DFT results

formula  space group  functional  DOS near E$_F$ (about ±0.2 eV) [states/eV per atom]  spin polarisation near the Fermi level [%]  largest local magnetic moment (spin contribution) [μ_B]
VPtS2Se2  P-3m1  WC  0.488  74.76  1.476